Computed values

* FK$_3$O$_4$Se (I4/mcm), O$_{i}$: HSE06 transition level above valence band (+1/0) 1.51 eV, transition level below conduction band (+1/0) 4.70 eV, transition level above valence band (0/-1) 4.00 eV, transition level below conduction band (0/-1) 2.21 eV, transition level above valence band (-1/-2) 4.94 eV, transition level below conduction band (-1/-2) 1.27 eV